Relaxed structures from a DFT study of an O vacancy near the interface of amorphous HfO2 on amorphous Al2O3

They can include metastable forms and reference structures, such as a clean host or a free molecule. Learned potentials proposed many of the starting structures, and made any amorphous part.

A periodic cell (Al104Hf80O315, charge -1, net moment 1 μB), relaxed in HSE06:
499
Lattice="11 11 0 -11 11 0 0 0 23.3476" pbc="T T T"
Al 3.317 7.169 0.01
Al 3.319 18.17 0.018
O 0.761 4.525 0.144
Hf 0.053 6.56 0.241
O 0.765 15.523 0.154
Hf 1.195 9.514 0.345
Hf 0.054 17.56 0.255
Hf 1.201 20.518 0.335
Hf -6.302 13.29 0.426
Hf 4.702 13.296 0.438
O -1.323 3.078 0.505
O 3.766 5.457 0.514
O -8.585 11.188 0.513
O 2.412 11.182 0.522
O -1.321 14.073 0.509
O 3.767 16.46 0.524
O -3.85 7.267 0.606
O 7.149 7.267 0.604
Hf -2.827 12.838 0.795
Hf 8.172 12.844 0.797
Hf -6.473 9.996 0.97
Hf 4.523 9.995 0.963
Hf -2.919 8.947 1.078
Hf 8.074 8.951 1.078
O 1.752 7.617 1.15
O -0.932 8.234 1.151
O 1.752 18.626 1.157
O -0.943 19.228 1.154
O -6.569 7.824 1.331
O 4.431 7.823 1.322
O -2.398 10.983 1.463
O 8.597 10.989 1.462
O -3.534 4.983 1.589
O -3.53 15.982 1.588
O 0.997 1.951 1.673
O 1.006 12.951 1.683
Hf 5.352 5.801 1.847
O -4.672 9.826 1.79
O 6.322 9.83 1.788
Hf -5.649 5.809 1.864
O -5.939 14.74 1.944
O -0.818 5.641 2.006
O -6.597 12.136 1.991
O 4.399 12.139 1.996
O 5.058 14.749 1.96
O -0.819 16.629 2.006
Hf 0.069 3.779 2.147
Hf 0.079 14.778 2.158
O 0.867 9.875 2.344
O 0.859 20.899 2.329
O -7.591 9.928 2.617
O 3.418 9.925 2.618
O -3.941 12.748 2.599
O 7.048 12.756 2.594
Hf -8.656 11.726 2.748
Hf 2.351 11.72 2.754
O 1.634 4.405 3.049
Hf 2.907 7.984 3.056
O 1.628 15.427 3.075
Hf 2.9 18.99 3.064
Hf -0.338 8.345 3.156
O -2.549 9.03 3.16
O 8.444 9.042 3.157
Hf -0.345 19.385 3.152
Hf -2.57 5.266 3.334
O 3.902 6.256 3.299
Hf -2.561 16.265 3.332
O 3.895 17.264 3.317
Hf -3.599 10.886 3.369
Hf 7.387 10.896 3.369
O -1.457 3.49 3.532
O -4.403 6.461 3.493
O -1.454 14.485 3.533
O -4.403 17.453 3.488
O 1.183 7.199 3.684
Hf -5.702 13.607 3.653
Hf 5.298 13.623 3.669
O 1.167 18.234 3.69
O -7.511 12.808 4.132
O 3.488 12.819 4.134
O -1.572 6.96 4.185
O -1.571 17.973 4.166
O -3.91 3.957 4.33
O -3.907 14.954 4.329
O 1.272 11.844 4.449
O -9.735 11.854 4.441
O -2.022 11.555 4.479
O 8.972 11.564 4.47
Hf 2.62 5.128 4.601
O -6.475 15.206 4.586
O 4.524 15.223 4.616
Hf 2.624 16.137 4.629
Hf -3.524 7.926 4.739
Hf 7.472 7.93 4.727
O -4.637 9.739 4.709
O 6.36 9.737 4.707
O -7.749 8.535 4.934
O 3.252 8.52 4.926
O -0.218 9.143 4.993
O -0.24 20.171 4.987
O -4.534 12.547 5.139
O 6.464 12.541 5.133
Hf -2.602 13.498 5.053
Hf 8.388 13.504 5.055
Hf -0.22 11.097 5.501
Hf 10.771 11.121 5.492
O 1.906 3.503 5.58
Hf -5.273 5.551 5.645
O 1.913 14.502 5.584
Hf -5.25 16.532 5.593
O -3.244 6.029 5.736
O -3.222 17.026 5.711
O -5.22 7.58 5.875
O 5.781 7.565 5.856
O 1.357 6.04 6.034
Hf -6.341 9.279 6.024
Hf 4.655 9.264 6.025
O 1.339 17.056 6.04
Hf -0.435 7.186 6.113
O 4.182 11.245 6.08
O -6.817 11.258 6.095
Hf -8.363 12.626 6.106
Hf 2.634 12.608 6.101
O -0.922 16.09 6.135
Hf -0.468 18.182 6.085
O -0.726 2.074 6.179
O -0.921 5.106 6.158
O -2.425 8.615 6.223
O 8.572 8.601 6.221
O -0.713 13.066 6.181
O 3.834 5.849 6.387
O 3.819 16.868 6.46
O -9.591 11.023 6.831
O 1.412 11.006 6.832
O -2.889 3.179 6.905
O -2.879 14.171 6.901
Hf 0.65 4.133 7.037
O -6.653 13.81 6.995
O 4.35 13.799 6.995
Hf 0.648 15.121 7.027
Hf -5.346 12.239 7.2
Hf 5.642 12.217 7.211
O 0.954 8.171 7.35
O 0.919 19.206 7.314
O -1.089 10.61 7.416
O 9.9 10.621 7.412
O -4.719 5.005 7.517
Hf -2.564 5.114 7.489
O -3.26 11.819 7.509
O 7.725 11.817 7.508
O -4.709 16.001 7.479
Hf -2.562 16.106 7.474
Hf 2.64 6.888 7.633
Hf -3.063 9.833 7.596
Hf 7.93 9.827 7.588
O -5.107 10.115 7.683
O 5.897 10.09 7.659
Hf 2.553 17.958 7.655
O 1.597 2.422 7.838
O -7.292 8.692 7.835
O 3.705 8.671 7.835
O 1.604 13.41 7.835
O -1.42 6.946 7.864
O -1.41 17.928 7.853
Hf -1.58 1.797 8.09
Hf -1.56 12.791 8.091
O -0.932 3.799 8.422
O 1.476 5.368 8.408
Hf 0.657 9.904 8.384
O -0.923 14.803 8.418
O 1.522 16.326 8.394
Hf 0.641 20.938 8.368
Hf 4.882 15.024 8.618
Hf -6.117 15.063 8.61
O -7.128 11.786 8.683
O 3.897 11.778 8.658
O -5 13.362 8.916
O 6.006 13.366 8.923
O 4.03 5.93 9.158
O 4.135 16.892 9.307
O -0.016 0.803 9.375
O -2.604 9.247 9.389
O 8.363 9.214 9.377
Hf -6.721 9.927 9.425
Hf 4.291 9.894 9.441
O -0.011 11.801 9.373
O -2.62 5.475 9.53
O -2.621 16.476 9.519
Hf 2.235 12.617 9.602
Hf -8.802 12.659 9.633
O 3.213 3.479 9.662
O -8.882 10.334 9.743
O 2.128 10.349 9.715
O 3.186 14.5 9.675
Hf -1.564 7.328 9.881
O 0.017 8.652 9.939
Hf -1.599 18.328 9.872
O 2.23 18.298 9.914
O -0.018 19.677 9.914
O -2.141 2.172 9.991
O -5.214 8.462 10.024
O -2.125 13.186 9.991
O 5.729 8.457 10.077
O 2.263 7.267 10.178
Hf 2.225 5.203 10.286
Hf 2.21 16.223 10.283
O -5.156 10.95 10.435
O 5.876 10.961 10.373
Hf -1.415 4.052 10.527
Hf -1.426 15.061 10.527
O 0.797 3.756 10.56
O 0.773 14.841 10.579
O -5.38 15.001 10.753
O 5.611 14.978 10.789
Hf -6.463 7.137 10.869
Hf -5.441 12.908 10.854
Hf 5.605 12.886 10.872
O -0.521 6.019 11.026
Hf 4.36 7.119 10.988
O -0.519 17.059 11.031
Hf -3.754 9.611 11.077
Hf 7.188 9.559 11.067
O -7.378 8.947 11.228
O 3.722 12.488 11.246
O 3.618 9.06 11.259
Hf 10.166 11.829 11.301
Hf -0.802 11.853 11.297
O -7.315 12.491 11.259
Hf 1.507 19.878 11.347
Hf 1.531 8.868 11.434
O -2.641 7.866 11.498
O -2.663 18.843 11.502
O 1.26 1.431 11.602
O 1.291 12.472 11.569
O -2.753 11.277 11.767
O 8.231 11.253 11.773
O -2.77 4.418 12.045
O -4.87 6.483 12.025
O -2.778 15.434 12.037
Al -4.513 15.762 12.046
O 3.204 16.955 12.008
O -0.857 2.686 12.106
Al -4.495 4.74 12.055
O 6.089 6.484 12.054
O -0.024 10.148 12.114
O -0.836 13.709 12.114
O -0.023 21.099 12.11
Al 0.847 3.17 12.232
Al 0.866 14.188 12.229
Al -8.286 12.209 12.742
Al 2.737 12.214 12.726
O -4.556 13.074 12.675
O 6.46 13.067 12.7
Al -0.292 6.269 12.782
Al -0.276 17.268 12.781
O 1.103 18.438 12.828
O 0.972 7.509 12.874
Al -3.531 7.317 12.975
O -4.177 9.083 13.002
O 6.81 9.083 13.014
Al -3.567 18.311 12.982
O 0.577 4.756 13.112
O 0.624 15.775 13.125
O -8.882 10.453 13.228
O 2.106 10.488 13.251
Al -2.894 12.332 13.316
Al 8.111 12.31 13.324
O 2.215 2.908 13.362
O 2.225 13.909 13.37
Al 2.81 6.599 13.542
O -1.979 6.322 13.571
O 4.241 11.646 13.65
O -1.953 17.32 13.575
Al 2.724 17.607 13.628
O -6.773 11.653 13.659
O -1.193 11.743 13.688
O 9.819 11.724 13.679
O -4.44 4.576 13.85
O -4.434 15.576 13.846
Al 0.317 10.682 13.882
Al 0.329 21.661 13.872
Al -2.649 4.527 13.964
O -7.475 8.194 14.003
Al -2.65 15.541 13.959
O 3.482 8.235 14.111
Al 5.622 12.537 14.195
Al -5.387 12.553 14.18
O -2.379 2.795 14.29
Al -7.434 10.022 14.269
Al 3.555 10.038 14.292
O -2.386 13.81 14.287
O 4.392 5.88 14.521
O -3.999 11.472 14.511
O 7.013 11.462 14.53
O 4.355 16.859 14.486
Al 1.51 4.108 14.664
O -4.27 7.296 14.742
Al -4.184 9.707 14.663
Al 6.823 9.694 14.678
Al 1.497 15.088 14.684
O 6.736 7.315 14.762
O 0.855 1.189 14.888
Al -0.787 2.11 14.907
O 0.841 12.21 14.91
Al -0.802 13.116 14.915
O 1.962 5.841 15.04
Al -6.123 7.525 15.019
Al 4.864 7.549 15.056
Al -5.607 15.613 15.136
Al 5.37 15.603 15.127
O 1.933 16.84 15.078
O -0.207 9.649 15.222
O -0.187 20.627 15.215
O -5.839 9.503 15.294
O 5.177 9.521 15.337
O -0.176 3.796 15.355
O -5.774 13.799 15.396
O 5.218 13.79 15.399
O -0.187 14.805 15.358
O -2.794 9.17 15.617
O 8.222 9.171 15.628
O -2.589 5.187 15.797
O -7.935 10.819 15.785
O 3.082 10.857 15.799
O -2.594 16.194 15.806
Al -2.805 7.288 15.871
Al -2.805 18.292 15.889
O 2.391 3.197 15.977
Al -8.817 12.353 16.031
Al 2.175 12.365 16.045
O 2.389 14.21 15.996
O -1.035 7.071 16.198
O -1.033 18.07 16.212
Al -1.685 10.406 16.344
Al 9.319 10.41 16.348
O -1.376 12.208 16.321
O 9.638 12.205 16.318
Al -0.762 5.175 16.427
Al -0.773 16.177 16.439
Al 0.042 8.447 16.493
Al 0.041 19.447 16.505
O -6.698 7.34 16.683
O 4.301 7.35 16.721
Al 2.273 6.261 16.773
Al 2.255 17.254 16.811
O -5.153 15.879 16.889
O 5.835 15.881 16.877
Al -6.663 10.315 17.001
Al 4.353 10.32 17.009
O 1.61 7.921 17.143
Al -5.497 13.403 17.165
Al 5.506 13.404 17.169
O 1.611 18.919 17.156
Al -3.379 4.669 17.329
O 0.723 5.504 17.336
Al -3.374 15.662 17.342
O -5.7 11.729 17.362
O 5.313 11.733 17.386
O -3.757 13.849 17.379
O 7.247 13.856 17.367
O 0.71 16.501 17.358
O -3.648 7.157 17.475
O -3.645 18.166 17.494
O -0.661 9.691 17.632
O -2.995 10.973 17.603
O 8.015 10.979 17.61
Al -2.497 12.648 17.566
Al 8.51 12.656 17.558
O -0.653 20.696 17.632
O -8.519 12.558 17.74
Al 2.528 3.398 17.765
Al -5.387 7.623 17.803
Al 5.617 7.632 17.829
O 2.471 12.565 17.754
Al 2.525 14.399 17.787
O -1.407 4.39 17.942
O 3.182 5.178 17.877
O -1.418 15.379 17.946
O 3.179 16.182 17.9
O -5.486 9.338 18.017
O 5.519 9.345 18.048
O -8.049 10.075 18.201
O 2.955 10.077 18.2
Al 4.886 4.991 18.442
O -6.601 14.175 18.413
O 4.399 14.178 18.414
Al 4.89 15.99 18.446
Al 2.116 8.657 18.672
Al -4.149 10.265 18.683
Al 6.862 10.273 18.694
Al 2.109 19.662 18.686
O 1.17 3.547 18.944
Al 0.16 5.049 19.014
O 1.164 14.552 18.962
Al 0.147 16.051 19.037
O -1.868 2.059 19.127
O -3.383 5.132 19.066
O -1.866 13.048 19.132
O -3.38 16.131 19.079
O -5.686 6.588 19.167
O 5.314 6.581 19.179
Al -0.305 10.377 19.228
Al -8.315 11.518 19.24
Al 2.685 11.514 19.246
Al -0.307 21.383 19.231
Al -2.993 6.981 19.259
Al -2.988 17.979 19.27
O -1.276 6.892 19.507
O -3.362 8.872 19.487
O 7.653 8.878 19.499
O -10.143 11.64 19.549
O -1.268 17.88 19.514
Al -2.177 3.848 19.578
O 0.857 11.636 19.559
Al -2.183 14.837 19.586
O 0.681 8.99 19.667
O 0.673 19.992 19.676
O 3.056 7.931 19.943
O 3.052 18.931 19.949
O 1.119 6.259 19.953
O 1.118 17.258 19.968
O -4.296 11.433 20.089
O 6.71 11.439 20.098
Al 1.004 2.314 20.194
Al 1.005 13.308 20.203
O -8.247 12.998 20.282
O 2.756 12.999 20.286
O -5.645 15.442 20.269
O 5.354 15.449 20.265
Al 0.008 7.559 20.449
O -1.548 10.78 20.384
O 9.454 10.795 20.387
Al -7.023 14.222 20.378
Al 3.978 14.224 20.385
O -0.729 4.23 20.542
O -7.217 10.654 20.53
O 3.785 10.656 20.533
Al -2.734 12.279 20.524
Al 8.269 12.291 20.524
Al 0.008 18.559 20.461
O -0.739 15.225 20.552
Al 2.693 6.322 20.773
O -3.169 14.037 20.849
Al 2.693 17.321 20.782
O 7.839 14.051 20.851
Al -5.27 6.103 20.973
Al 5.73 6.099 20.975
O -3.737 6.999 20.983
O -3.737 18.001 20.99
O 2.986 4.546 21.111
Al -7.016 8.901 21.137
Al 3.983 8.902 21.135
O 2.989 15.546 21.122
Al -3.749 8.735 21.197
Al 7.25 8.738 21.203
Al -5.716 11.317 21.246
Al 5.285 11.322 21.249
O -5.934 13.255 21.416
O 5.072 13.26 21.416
O -5.334 9.386 21.528
O 5.665 9.39 21.536
Al -4.614 14.5 21.634
Al 6.39 14.504 21.635
O -6.672 6.978 21.709
O 4.328 6.978 21.709
O 0.491 2.426 21.907
O 0.496 13.426 21.916
Al -1.455 10.634 22.128
Al 9.542 10.644 22.131
O 0.065 8.083 22.16
O 0.072 19.086 22.17
Al -0.618 3.881 22.349
O -2.515 12.019 22.299
O 8.483 12.029 22.301
O -4.59 5.113 22.396
O 1.947 6.359 22.42
O -2.613 9.321 22.426
O 8.389 9.327 22.428
Al -0.614 14.88 22.359
O -4.587 16.109 22.399
O 1.949 17.36 22.43
O -1.553 5.54 22.723
O -1.547 16.542 22.727
O -7.864 8.981 22.78
O 3.13 8.982 22.777
Al 2.513 4.581 22.887
O -10.923 10.957 22.878
O 0.075 10.953 22.883
Al 2.516 15.581 22.897
O -5.825 11.4 23.023
O 5.172 11.409 23.026
O -8.165 13.821 23.224
O 2.839 13.821 23.233
Al 1.358 1.581 23.282
Al -3.216 5.732 23.335
Al 1.363 12.58 23.291
O -4.375 13.73 23.288
O 6.626 13.739 23.291
Al -3.212 16.732 23.335

A periodic cell (Al104Hf80O315, charge -2), relaxed in HSE06:
499
Lattice="11 11 0 -11 11 0 0 0 23.3476" pbc="T T T"
Al 3.319 7.169 0.002
Al 3.319 18.173 0.017
O 0.761 4.528 0.142
Hf 0.051 6.564 0.246
O 0.766 15.526 0.154
Hf 1.198 9.52 0.338
Hf 0.055 17.563 0.257
Hf 1.198 20.52 0.336
Hf -6.305 13.293 0.425
Hf 4.702 13.301 0.44
O -1.323 3.08 0.504
O 3.767 5.456 0.505
O -8.586 11.188 0.512
O 2.411 11.19 0.508
O -1.322 14.075 0.509
O 3.769 16.464 0.521
O -3.858 7.266 0.614
O 7.156 7.266 0.609
Hf -2.829 12.839 0.794
Hf 8.171 12.848 0.797
Hf -6.476 10 0.97
Hf 4.526 9.995 0.952
O 1.754 7.622 1.138
Hf -2.927 8.95 1.081
Hf 8.076 8.954 1.074
O -0.945 8.227 1.155
O 1.754 18.627 1.155
O -0.939 19.232 1.153
O -6.57 7.827 1.33
O 4.436 7.82 1.311
O -2.4 10.983 1.459
O 8.6 10.992 1.456
O -3.534 4.981 1.592
O -3.529 15.976 1.59
O 0.996 1.951 1.672
O 1.007 12.955 1.68
Hf 5.35 5.799 1.845
O -4.678 9.832 1.792
O 6.324 9.831 1.78
Hf -5.646 5.812 1.864
O -5.941 14.739 1.94
O -0.823 5.634 2.003
O -6.601 12.136 1.988
O 4.396 12.14 1.993
O 5.057 14.751 1.959
O -0.819 16.63 2.005
Hf 0.067 3.779 2.149
Hf 0.078 14.78 2.159
O 0.855 9.887 2.331
O 0.857 20.901 2.329
O -7.593 9.929 2.619
O 3.406 9.922 2.592
O -3.947 12.746 2.586
O 7.042 12.755 2.584
Hf -8.658 11.727 2.751
Hf 2.349 11.721 2.75
O 1.632 4.408 3.045
Hf 2.904 7.98 3.043
O 1.627 15.428 3.074
Hf 2.9 18.988 3.065
Hf -0.347 8.363 3.159
O -2.557 9.036 3.162
O 8.445 9.044 3.153
Hf -0.348 19.388 3.155
Hf -2.57 5.266 3.341
O 3.897 6.25 3.287
Hf -2.564 16.263 3.339
O 3.893 17.262 3.314
Hf -3.604 10.892 3.38
Hf 7.386 10.898 3.369
O -1.458 3.488 3.534
O -4.406 6.461 3.49
O -1.451 14.484 3.535
O -4.405 17.45 3.485
O 1.172 7.214 3.663
Hf -5.701 13.603 3.651
Hf 5.297 13.621 3.669
O 1.165 18.235 3.685
O -7.509 12.806 4.131
O 3.486 12.818 4.129
O -1.574 6.963 4.179
O -1.571 17.972 4.163
O -3.913 3.952 4.327
O -3.904 14.948 4.328
O 1.271 11.841 4.444
O -9.734 11.852 4.442
O -2.018 11.556 4.474
O 8.974 11.562 4.463
Hf 2.626 5.12 4.603
O -6.468 15.202 4.579
O 4.522 15.221 4.613
Hf 2.624 16.133 4.633
Hf -3.525 7.923 4.739
Hf 7.469 7.931 4.723
O -4.642 9.734 4.71
O 6.358 9.732 4.69
O -7.75 8.53 4.934
O 3.252 8.536 4.897
O -0.221 9.146 4.998
O -0.241 20.17 4.989
O -4.526 12.531 5.119
O 6.468 12.531 5.121
Hf -2.597 13.495 5.057
Hf 8.387 13.5 5.057
Hf -0.216 11.098 5.511
Hf 10.772 11.12 5.494
O 1.912 3.495 5.578
Hf -5.275 5.545 5.647
O 1.912 14.497 5.583
Hf -5.25 16.53 5.591
O -3.246 6.021 5.726
O -3.22 17.023 5.703
O 5.782 7.565 5.848
O -5.221 7.574 5.874
O 1.354 6.036 6.008
Hf -6.343 9.273 6.027
Hf 4.649 9.26 6.017
O 1.334 17.052 6.037
Hf -0.424 7.182 6.116
O -6.816 11.249 6.085
O 4.184 11.244 6.07
Hf -8.357 12.624 6.117
Hf 2.636 12.601 6.102
O -0.925 16.083 6.134
Hf -0.475 18.176 6.087
O -0.732 2.069 6.177
O -0.927 5.104 6.156
O -2.431 8.611 6.222
O 8.57 8.599 6.217
O -0.712 13.067 6.185
O 3.833 5.859 6.355
O 3.815 16.867 6.456
O -9.591 11.015 6.832
O 1.409 11.005 6.83
O -2.895 3.176 6.903
O -2.884 14.166 6.901
Hf 0.645 4.129 7.03
O -6.646 13.802 6.991
O 4.355 13.8 6.988
Hf 0.643 15.108 7.027
Hf -5.348 12.232 7.199
Hf 5.642 12.212 7.217
O 0.956 8.163 7.346
O 0.914 19.2 7.313
O -1.092 10.606 7.419
O 9.899 10.616 7.408
O -4.721 5.008 7.518
Hf -2.565 5.111 7.492
O -3.261 11.812 7.492
O 7.726 11.813 7.508
O -4.707 15.995 7.471
Hf -2.564 16.101 7.474
Hf 2.654 6.869 7.648
Hf -3.063 9.828 7.596
Hf 7.931 9.822 7.591
O 5.905 10.084 7.634
O -5.109 10.107 7.684
Hf 2.547 17.951 7.655
O 1.587 2.413 7.834
O -7.296 8.684 7.836
O 3.703 8.67 7.809
O 1.608 13.403 7.836
O -1.426 6.944 7.863
O -1.416 17.923 7.853
Hf -1.582 1.794 8.094
Hf -1.565 12.784 8.101
O -0.937 3.792 8.419
O 1.449 5.372 8.383
Hf 0.656 9.885 8.394
O -0.925 14.795 8.419
O 1.519 16.316 8.39
Hf 0.635 20.932 8.369
O 3.911 11.78 8.642
Hf 4.88 15.02 8.619
Hf -6.102 15.069 8.631
O -7.141 11.768 8.668
O -5.002 13.331 8.913
O 6.012 13.373 8.918
O 4.015 5.912 9.117
O 4.134 16.888 9.305
O -0.025 0.793 9.375
O -2.609 9.245 9.392
O 8.366 9.207 9.379
Hf -6.726 9.919 9.426
Hf 4.312 9.877 9.426
O -0.021 11.793 9.374
O -2.62 5.465 9.529
O -2.625 16.468 9.517
O 3.217 3.456 9.635
Hf 2.249 12.595 9.594
Hf -8.806 12.654 9.632
O -8.888 10.322 9.745
O 2.132 10.353 9.688
O 3.181 14.496 9.671
Hf -1.558 7.329 9.883
O 0.012 8.642 9.935
Hf -1.613 18.32 9.879
O 2.222 18.287 9.909
O -0.024 19.669 9.914
O -2.148 2.169 9.989
O -5.218 8.452 10.026
O -2.147 13.186 9.986
O 5.724 8.458 10.069
O 2.267 7.275 10.15
Hf 2.243 5.182 10.261
O 5.906 10.973 10.329
Hf 2.205 16.212 10.281
O -5.161 10.938 10.437
Hf -1.413 4.047 10.528
Hf -1.442 15.048 10.535
O 0.797 3.744 10.563
O 0.759 14.852 10.589
O -5.344 14.985 10.726
O 5.61 14.972 10.79
Hf -6.466 7.127 10.869
Hf -5.431 12.899 10.853
Hf 5.625 12.877 10.871
O -0.537 6.014 11.037
O -0.535 17.058 11.041
Hf 4.262 7.119 11.08
Hf 7.156 9.531 11.055
Hf -3.755 9.605 11.078
O -7.385 8.935 11.228
O 3.642 9.147 11.238
O 3.738 12.489 11.24
Hf -0.781 11.817 11.304
Hf 10.158 11.815 11.304
O -7.311 12.489 11.251
Hf 1.499 19.866 11.342
Hf 1.602 8.825 11.438
O -2.65 7.86 11.499
O -2.676 18.831 11.508
O 1.261 1.42 11.599
O 1.306 12.473 11.558
O 8.232 11.243 11.779
O -2.744 11.264 11.769
O -4.878 6.472 12.032
O -2.793 15.435 12.042
O 3.196 16.95 12.009
O -0.862 2.672 12.105
O -2.772 4.411 12.052
Al -4.498 4.729 12.06
O 6.063 6.485 12.09
O 0 10.144 12.13
O -0.839 13.686 12.111
Al -4.539 15.77 12.052
O -0.018 21.09 12.116
Al 0.841 3.164 12.234
Al 0.86 14.18 12.228
Al -8.283 12.209 12.735
Al 2.75 12.213 12.721
O -4.544 13.065 12.674
O 6.472 13.065 12.704
Al -0.328 6.26 12.794
Al -0.289 17.262 12.787
O 1.097 18.43 12.831
O 0.899 7.511 12.949
Al -3.542 7.311 12.975
O -4.185 9.077 13.004
O 6.793 9.084 13.016
Al -3.593 18.31 12.989
O 0.553 4.747 13.113
O 0.607 15.766 13.133
O -8.877 10.456 13.238
O 2.114 10.519 13.289
Al -2.882 12.329 13.315
Al 8.118 12.296 13.326
O 2.205 2.899 13.366
O 2.22 13.906 13.372
Al 2.653 6.734 13.482
O -2.011 6.316 13.583
O 4.26 11.649 13.642
O -6.762 11.651 13.646
O -1.964 17.318 13.588
Al 2.714 17.607 13.625
O -1.191 11.735 13.704
O 9.826 11.718 13.686
O -4.45 4.559 13.857
Al 0.326 10.678 13.891
O -4.444 15.553 13.855
Al 0.336 21.659 13.876
Al -2.659 4.515 13.971
O -7.475 8.192 14.005
Al -2.662 15.537 13.959
O 3.427 8.271 14.208
Al 5.637 12.533 14.198
Al -5.379 12.551 14.177
O -2.376 2.787 14.297
Al -7.427 10.026 14.269
Al 3.56 10.063 14.32
O -2.381 13.809 14.289
O -3.994 11.468 14.513
O 7.02 11.452 14.539
O 4.349 16.848 14.491
O 4.387 5.87 14.561
Al 1.518 4.133 14.651
O -4.281 7.292 14.746
Al -4.184 9.704 14.664
Al 6.816 9.677 14.685
Al 1.49 15.091 14.685
O 6.723 7.333 14.776
O 0.856 1.184 14.899
Al -0.778 2.111 14.91
O 0.836 12.218 14.931
Al -0.801 13.114 14.924
O 1.939 5.871 15.029
Al -6.128 7.516 15.018
Al 4.822 7.522 15.069
Al -5.621 15.601 15.143
Al 5.362 15.589 15.136
O 1.927 16.844 15.078
O -0.207 9.656 15.238
O -0.183 20.624 15.217
O -5.84 9.503 15.298
O -0.167 3.796 15.362
O 5.177 9.535 15.366
O -5.771 13.775 15.414
O 5.225 13.77 15.421
O -0.187 14.803 15.373
O -2.795 9.165 15.617
O 8.225 9.171 15.635
O -2.589 5.18 15.802
O -7.914 10.843 15.783
O 3.117 10.911 15.817
O -2.598 16.192 15.814
Al -2.806 7.281 15.865
Al -2.811 18.291 15.89
O 2.397 3.214 15.971
Al -8.809 12.372 16.024
O 2.395 14.229 16
Al 2.175 12.389 16.052
O -1.038 7.067 16.202
O -1.038 18.068 16.22
Al -1.684 10.404 16.345
Al 9.318 10.413 16.349
O -1.374 12.207 16.331
O 9.647 12.208 16.323
Al -0.75 5.177 16.428
Al -0.774 16.179 16.444
Al 0.039 8.443 16.497
Al 0.036 19.445 16.507
O -6.709 7.331 16.682
O 4.273 7.345 16.748
Al 2.297 6.276 16.757
Al 2.262 17.259 16.81
O -5.154 15.866 16.9
O 5.833 15.881 16.881
Al -6.664 10.32 17.004
Al 4.361 10.325 17.022
O 1.605 7.926 17.149
Al -5.491 13.395 17.182
Al 5.515 13.392 17.192
O 1.608 18.921 17.158
Al -3.38 4.677 17.333
O 0.738 5.508 17.334
Al -3.38 15.664 17.349
O -5.682 11.716 17.416
O -3.752 13.848 17.394
O 7.253 13.861 17.38
O 0.714 16.505 17.36
O -3.652 7.153 17.47
O 5.344 11.719 17.463
O -3.653 18.165 17.496
O -0.669 9.685 17.641
O -2.999 10.974 17.602
O 8.02 10.988 17.612
Al -2.493 12.646 17.574
Al 8.52 12.662 17.562
O -0.655 20.697 17.634
O -8.51 12.569 17.735
Al 2.527 3.411 17.758
Al -5.392 7.617 17.797
Al 5.607 7.627 17.833
O 2.473 12.582 17.763
Al 2.524 14.413 17.792
O 3.184 5.178 17.881
O 3.179 16.187 17.91
O -1.396 4.402 17.951
O -5.501 9.328 18.012
O -1.411 15.384 17.957
O 5.505 9.336 18.062
O -8.057 10.081 18.195
O 2.948 10.086 18.199
Al 4.885 4.988 18.446
O -6.6 14.173 18.423
O 4.402 14.18 18.421
Al 4.891 15.99 18.451
Al 2.115 8.662 18.671
Al -4.178 10.285 18.668
Al 6.836 10.301 18.68
Al 2.105 19.668 18.685
O 1.173 3.547 18.945
Al 0.172 5.049 19.007
O 1.164 14.558 18.968
Al 0.146 16.054 19.037
O -1.858 2.067 19.131
O -3.38 5.141 19.069
O -1.859 13.049 19.139
O -3.377 16.137 19.085
O -5.687 6.589 19.166
O 5.313 6.577 19.184
Al -0.307 10.378 19.23
Al -8.317 11.525 19.234
Al 2.683 11.521 19.246
Al -0.31 21.387 19.229
Al -2.999 6.997 19.256
Al -2.992 17.994 19.267
O -1.286 6.922 19.515
O -3.386 8.887 19.476
O 7.642 8.899 19.488
O -10.145 11.646 19.539
O -1.275 17.899 19.517
Al -2.172 3.859 19.581
O 0.853 11.641 19.557
Al -2.182 14.841 19.589
O 0.687 8.998 19.677
O 0.673 20 19.68
O 3.058 7.935 19.94
O 3.05 18.934 19.946
O 1.114 6.266 19.953
O 1.113 17.264 19.97
O -4.3 11.438 20.093
O 6.712 11.448 20.107
Al 1.002 2.315 20.194
Al 1.002 13.311 20.204
O -8.25 12.997 20.286
O 2.753 13.002 20.294
O -5.645 15.443 20.276
O 5.353 15.454 20.269
O -1.551 10.778 20.388
O 9.457 10.802 20.389
Al -7.026 14.222 20.376
Al 3.976 14.227 20.388
O -0.724 4.239 20.545
Al 0.006 7.568 20.453
O -7.218 10.656 20.524
O 3.788 10.662 20.53
Al -2.735 12.278 20.525
Al 8.272 12.298 20.524
Al 0.005 18.567 20.463
O -0.74 15.231 20.556
Al 2.692 6.325 20.767
O -3.172 14.037 20.848
O 7.84 14.058 20.849
Al 2.69 17.325 20.78
Al -5.269 6.109 20.974
Al 5.735 6.103 20.975
O -3.742 7.013 20.98
O -3.74 18.018 20.984
O 2.982 4.547 21.105
Al -7.019 8.905 21.136
Al 3.985 8.907 21.13
O 2.987 15.551 21.12
Al -3.755 8.749 21.187
Al 7.248 8.755 21.191
Al -5.721 11.322 21.247
Al 5.285 11.329 21.25
O -5.938 13.257 21.417
O 5.071 13.267 21.416
O -5.34 9.392 21.533
O 5.663 9.397 21.543
Al -4.615 14.504 21.633
Al 6.391 14.51 21.635
O -6.674 6.982 21.707
O 4.33 6.98 21.705
O 0.488 2.428 21.907
O 0.493 13.43 21.916
Al -1.46 10.633 22.132
Al 9.542 10.65 22.133
O 0.066 8.089 22.165
O 0.073 19.09 22.172
O -2.518 12.02 22.299
O 8.484 12.036 22.3
Al -0.617 3.886 22.35
O -4.586 5.12 22.395
O 1.946 6.361 22.414
O -2.621 9.322 22.427
O 8.388 9.333 22.424
Al -0.615 14.884 22.361
O -4.578 16.115 22.396
O 1.948 17.363 22.429
O -1.554 5.546 22.724
O -1.545 16.546 22.728
O -7.867 8.983 22.778
O 3.132 8.985 22.771
Al 2.51 4.583 22.882
O -10.923 10.961 22.878
O 0.071 10.955 22.881
Al 2.516 15.586 22.896
O -5.829 11.404 23.023
O 5.175 11.417 23.025
O -8.168 13.823 23.221
O 2.84 13.827 23.231
Al 1.357 1.581 23.282
Al -3.215 5.734 23.342
Al 1.364 12.586 23.288
O -4.377 13.733 23.286
O 6.626 13.745 23.289
Al -3.208 16.731 23.343
